Calculated properties

| formula | case | method | remark | result |
|---|---|---|---|---|
| polar orthorhombic (Pca21) ZrO2 | (111) film at 0% biaxial strain, uniform polarization reversal with oxygen crossing the cation planes, through Pbcm | HSE06 on r2SCAN+rVV10 geometries | - | theoretical bandgap energy (at the transition state) 5.5 eV |
| P21/c monoclinic phase of Hf₀.₅Zr₀.₅O₂ with Y dopants at 6.25% of cation sites and charge-neutralizing O vacancies at 1.56% of sites | on a (001) polar-phase template at -3% epitaxial strain, in its own energetically favored orientation, one Hf₁₅Zr₁₅Y₂O₆₃ quasirandom configuration | HSE06 on r2SCAN+rVV10 geometries | not checked against measurements | theoretical bandgap energy (counting any defect levels) 5.2 eV |
| ZrO₂:(Sc,V) in the polar Pca2₁ phase, on 3.12% and 3.12% of cation sites respectively | unstressed, disorder represented by a single Zr₃₀ScVO₆₄ quasirandom cell | PBEsol | not checked against measurements | theoretical bandgap energy (counting any defect levels) 1.7 eV |
| a (001) superlattice of rock-salt SrO and BaO | 1 and 1 cation planes in turn, stress-free, space group P4mm | LDA | not checked against measurements | theoretical bandgap energy 2.1 eV |
| tetragonal (P42/nmc) Hf₀.₅Zr₀.₅O₂ doped with 6.25 at.% Ti (cation basis) | on a (111) polar-phase template at +2% epitaxial strain, in its own energetically favored orientation, one Hf₁₅Zr₁₅Ti₂O₆₄ quasirandom configuration | HSE06 on r2SCAN+rVV10 geometries | not checked against measurements; the tetragonal cell is distorted, and is tetragonal only on average | theoretical bandgap energy (counting any defect levels) 5.1 eV |
| rutile TiO₂ with 2 Ti replaced by Al and 1 oxygen vacancy in a supercell of 16 formula units | lowest-energy configuration found, (101) film under +2% biaxial strain, space group P1 | PBEsol | not checked against measurements; the rutile cell can't hold a distortion that may lower it; for one orientation of the dopants | theoretical bandgap energy 2.1 eV |
| centrosymmetric orthorhombic (Pbcn) HfO₂ with Sn dopants on 3.12% of the metal sites | unstressed, disorder represented by a single Hf₃₁SnO₆₄ quasirandom cell | r2SCAN | not checked against measurements | theoretical bandgap energy (counting any defect levels) 4.9 eV |
| P21/c monoclinic phase of Hf₀.₅Zr₀.₅O₂ with La dopants at 12.5% of cation sites and charge-neutralizing O vacancies at 3.12% of sites | on a (001) polar-phase template at -2% epitaxial strain, in its own energetically favored orientation, one Hf₁₄Zr₁₄La₄O₆₂ quasirandom configuration | HSE06 on r2SCAN+rVV10 geometries | not checked against measurements | theoretical bandgap energy (counting any defect levels) 5.3 eV |
| t-ZrO₂:Gd (P42/nmc) with 6.25% Gd on the cation sublattice and 1.56% charge-compensating V_O on the O sublattice | on a (001) polar-phase template at +1% epitaxial strain, in its own energetically favored orientation, one Zr₃₀Gd₂O₆₃ quasirandom configuration | PBEsol | not checked against measurements; the tetragonal cell is distorted, and is tetragonal only on average; 4f levels left out | theoretical bandgap energy (counting any defect levels) 3.9 eV |
| Zn-Ti co-doped wurtzite GaN with 8.33% Zn and 8.33% Ti on the cation sites | unstressed, disorder represented by a single Ga₄₀Zn₄Ti₄N₄₈ quasirandom cell | HSE06 | this method missed its lab check | theoretical bandgap energy (counting any defect levels) 2.9 eV |
| Y-Nb co-doped m-HfO₂ (P21/c), 12.5 cat% Y and 12.5 cat% Nb | unstressed, disorder represented by a single Hf₂₄Y₄Nb₄O₆₄ quasirandom cell | PBEsol | not checked against measurements | theoretical bandgap energy (counting any defect levels) 2.8 eV |
| charge-compensated Al/Gd co-doped polar orthorhombic HfO₂ (Pca2_1) with Al on 3.12% and Gd on 3.12% of cation sites and vacancies on 1.56% of O sites | unstressed, disorder represented by a single Hf₃₀AlGdO₆₃ quasirandom cell | r2SCAN+rVV10 | not checked against measurements; 4f levels left out | theoretical bandgap energy (counting any defect levels) 4.2 eV |
| wurtzite AlN with Ga on 66.7% of the cation sites | stress-free, one quasi-random Ga32Al16N48 cell, uniform polarization reversal through the layered hexagonal structure | HSE06 on r2SCAN+rVV10 geometries | - | theoretical bandgap energy (at the transition state) 3.3 eV |
| Al-doped polar orthorhombic ZrO₂ (Pca2₁) with Al on 6.25% of cation sites and charge-compensating vacancies on 1.56% of O sites | (001) film, equibiaxial strain -3%, one SQS realization, cell contents Zr₃₀Al₂O₆₃ | LDA | not checked against measurements | theoretical bandgap energy (counting any defect levels) 3.6 eV |
| ZrO₂ in the polar orthorhombic phase (space group Pca2_1, No. 29) with uncompensated V_O on 3.12% of O sites | stress-free Zr₃₂O₆₂ supercell, uniform polarization switching through the Pbcm phase, oxygen passing through the cation planes | HSE06 on r2SCAN+rVV10 geometries | - | theoretical bandgap energy (at the transition state) 2.5 eV |
| P21/c HfO₂ co-doped with 6.25% Al and 3.12% Ti on the cation sublattice, charge-compensated by vacancies on 1.56% of O sites | unstressed, disorder represented by a single Hf₂₉Al₂TiO₆₃ quasirandom cell | HSE06 | not checked against measurements | theoretical bandgap energy (counting any defect levels) 5.1 eV |
| In₂S₃/In₂S₃ bilayer with α-In₂Se₃-type layers, octahedral sides outward and stacking sequence AcBbA BcCaB | registry given bottom first, anions in caps | HSE06 on r2SCAN+rVV10 geometries | not checked against measurements; a layer's own planes slip at some shifts, so it may keep its form only by symmetry | theoretical bandgap energy 1.8 eV |
| antipolar orthorhombic (Pbca) HfO2 with uncompensated vacancies on 1.56% of the O sites | clamped to the polar phase's (111) plane at +2% biaxial strain, in its own lowest orientation, Hf32O63 cell | PBEsol | not checked against measurements | theoretical bandgap energy (counting any defect levels) 1.5 eV |
| anatase TiO₂:Be,F (1 Be replacing Ti, 2 F replacing O, 16-formula-unit cell) | most stable configuration found, fully relaxed cell, P1 symmetry | HSE06 on r2SCAN+rVV10 geometries | not checked against measurements | theoretical bandgap energy 3.7 eV |
| P21/c monoclinic phase of Hf₀.₇₅Zr₀.₂₅O₂ with Al dopants at 12.5% of cation sites and charge-neutralizing O vacancies at 3.12% of sites | unstressed, disorder represented by a single Hf₂₁Zr₇Al₄O₆₂ quasirandom cell | PBEsol | not checked against measurements | theoretical bandgap energy (counting any defect levels) 3.9 eV |
| nonpolar orthorhombic Pbcn polymorph of HfO₂ at cation fractions of 6.25% La and 6.25% Nb | unstressed, disorder represented by a single Hf₂₈La₂Nb₂O₆₄ quasirandom cell | HSE06 on r2SCAN+rVV10 geometries | not checked against measurements | theoretical bandgap energy (counting any defect levels) 5.1 eV |
| 180° wall with an (010) wall plane in the polar o-phase (Pca2_1) of HfO₂ | with the tetragonal pattern reversed and the polar layers in register, which is locally Pbca, strained across the polar axis by 0% along a and +1.5% along b | r2SCAN+rVV10 | not checked against measurements | theoretical bandgap energy (of a single domain, on the supercell's k-mesh) 5.0 eV; theoretical bandgap energy (with the walls, on the supercell's k-mesh) 4.9 eV; VBM energy measured from the VBM of a single domain -0.01 eV; conduction band edge relative to a single domain's -0.11 eV |
| P21/c monoclinic phase of ZrO₂ with Gd dopants at 6.25% of cation sites and charge-neutralizing O vacancies at 1.56% of sites | unstressed, disorder represented by a single Zr₃₀Gd₂O₆₃ quasirandom cell | LDA | not checked against measurements; 4f levels left out | theoretical bandgap energy (counting any defect levels) 3.6 eV |
| Nb- and N-doped o-Hf₀.₅Zr₀.₅O₂ (Pca2₁), Nb on 6.25% of cation sites and N on 3.12% of anion sites | σ = 0, Hf₁₅Zr₁₅Nb₂O₆₂N₂ SQS (one configuration), homogeneous P reversal through P4_2/nmc | HSE06 on r2SCAN+rVV10 geometries | - | theoretical bandgap energy (at the transition state) 4.7 eV |